Computed values

## Cu2Au2In5Sn3 (space group Fmm2)
r²SCAN results
average DOS within approximately ±0.4 eV of the Fermi level: 0.316 states/eV per atom
mixing enthalpy with respect to I$\bar{4}$2m Au$_{4}$In$_{5}$Sn$_{3}$ and I$\bar{4}$2m Cu$_{4}$In$_{5}$Sn$_{3}$: 6.383 meV atom⁻¹

## Br2Cl4K2Ru(100) surface (space group I4/mmm), thickness t = 10.4 Å
r²SCAN results
E$_{surf}$: 0.09 J m-2